Calculated properties

cubic AgSn2 [Fm-3m] was studied in OFR2 (remark: doubtful), where its electronic density of states near the Fermi level (within about 0.2 eV) equals 0.514 states/eV per atom and its mean Fermi speed equals 10.45 10⁵ m/s.
hexagonal CaPtAl [P-62m] was studied in rSCAN, where its electronic density of states near the Fermi level (within about 0.2 eV) equals 0.400 states/eV per atom.
Within r2SCAN+D3(BJ)-ATM, orthorhombic Au6LiAg [Cmmm] is found to have an electronic density of states near the Fermi level (within about 0.2 eV) of 0.272 states/eV per atom.
orthorhombic Ti2NbSn [Ama2] was studied in WC, where its electronic density of states near the Fermi level (within about 0.2 eV) equals 1.599 states/eV per atom.
tetragonal PtNi5 [P4/mmm] was studied in HSEsol, where its electronic density of states near the Fermi level (within about 0.2 eV) equals 0.401 states/eV per atom, its DOS spin polarization near EF equals -46.64 % and its highest spin moment of any atom equals 1.065 Bohr magnetons.
hexagonal Y4SnN2S [P-6m2] was studied in r2SCAN+SOC, where its electronic density of states near the Fermi level (within about 0.2 eV) equals 0.302 states/eV per atom.
L12 TiCo3 [Pm-3m] (-0.75% biaxial strain in the (001) plane) was studied in AM05+SOC, where its electronic density of states near the Fermi level (within about 0.2 eV) equals 1.234 states/eV per atom, its highest spin moment of any atom equals 1.075 Bohr magnetons and its largest magnitude of the atomic orbital moment μL equals 0.060 Bohr magnetons.
Within WC, Ni3Si [Pm-3m] is found to have an electronic density of states near the Fermi level (within about 0.2 eV) of 0.553 states/eV per atom and a mean Fermi speed of 1.510 10⁵ m/s.
orthorhombic La2Cu2Zn [Immm] was studied in DFT-PBEsol, where its electronic density of states near the Fermi level (within about 0.2 eV) equals 0.841 states/eV per atom, its G_VRH equals 18.31 GPa, its Hill Young's modulus EH equals 50.24 GPa, its polarization-averaged intraband plasma energy equals 3.499 eV, its ρ × λ (directional average) equals 15.08 10⁻¹⁶ Ω m² and its VRH Poisson's ratio equals 0.372.
Within PBEsol+SOC, ScCoSi [P4/nmm] is found to have an electronic density of states near the Fermi level (within about 0.2 eV) of 0.676 states/eV per atom.
monoclinic MoSTe [C2/m] was studied in PBEsol+SOC, where its electronic density of states near the Fermi level (within about 0.2 eV) equals 0.355 states/eV per atom.
monoclinic Cu2Au2Ag [C2/c] was studied in DFT-r2SCAN, where its electronic density of states near the Fermi level (within about 0.2 eV) equals 0.258 states/eV per atom.
Within DFT-PBEsol, cubic Ba2Sb [Fm-3m] (lattice fixed to that of Ba2As) is found to have an electronic density of states near the Fermi level (within about 0.2 eV) of 0.879 states/eV per atom and a mean Fermi speed of 3.148 10⁵ m/s.
Within DFT (LDA), hexagonal Zr3Co2In3 [P-62m] is found to have an electronic density of states near the Fermi level (within about 0.2 eV) of 0.548 states/eV per atom.
Within DFT (LDA), Si5C [I-4m2] (+1.5% biaxial strain in the (001) plane) is found to have an electronic density of states near the Fermi level (within about 0.2 eV) of 0.045 states/eV per atom.
Within DFT-r2SCAN, cubic Mo3Co [Pm-3n] (lattice fixed to that of Mo3Al) is found to have an electronic density of states near the Fermi level (within about 0.2 eV) of 0.821 states/eV per atom, a DOS spin polarization near EF of -24.13 % and a highest spin moment of any atom of 1.811 Bohr magnetons.
Within DFT-r2SCAN, trigonal TiTa2WN4 [P3m1] is found to have an electronic density of states near the Fermi level (within about 0.2 eV) of 0.244 states/eV per atom.
RuTiAl [I4mm] (+6.75% shear strain between [110] and [001]) was studied in PBEsol+SOC, where its electronic density of states near the Fermi level (within about 0.2 eV) equals 1.018 states/eV per atom, its highest spin moment of any atom equals 0.379 Bohr magnetons and its largest magnitude of the atomic orbital moment μL equals 0.003 Bohr magnetons.
orthorhombic ZrHf3CN3 [Amm2] was studied in DFT (LDA), where its electronic density of states near the Fermi level (within about 0.2 eV) equals 0.266 states/eV per atom.
Within DFT-PBEsol, trigonal CaLaPd2As2 [P-3m1] ([11-20] axis strained by +3.6%, remaining dimensions unchanged) is found to have an electronic density of states near the Fermi level (within about 0.2 eV) of 0.399 states/eV per atom, an energy difference ΔE with respect to the unstrained lattice of 14.00 meV per atom and a uniaxial tensile stress (negative in compression) of 5.743 GPa.
orthorhombic Y2IrSi [Amm2] (uniaxial strain ∥ [001]: +2%) was studied in DFT-r2SCAN, where its electronic density of states near the Fermi level (within about 0.2 eV) equals 0.628 states/eV per atom, its mean Fermi speed equals 3.285 10⁵ m/s, its energy difference ΔE with respect to the unstrained lattice equals 1.746 meV per atom and its uniaxial tensile stress (negative in compression) equals 1.321 GPa.
Within HSEsol, tetragonal Hf2MoRu [P4/mmm] is found to have an electronic density of states near the Fermi level (within about 0.2 eV) of 0.774 states/eV per atom and a mean Fermi speed of 5.996 10⁵ m/s.
rhombohedral Ni3In2Se2 [R-3m] was studied in vdW-DF-cx, where its electronic density of states near the Fermi level (within about 0.2 eV) equals 0.558 states/eV per atom.
Within DFT-PBEsol, tetragonal Ag2Rh3Zn [P4/mmm] is found to have an electronic density of states near the Fermi level (within about 0.2 eV) of 1.435 states/eV per atom, a DOS spin polarization near EF of -13.29 %, a G_VRH of 58.97 GPa, a Hill Young's modulus EH of 160.0 GPa, a C11 of 273.2 GPa and a C12 of 128.4 GPa.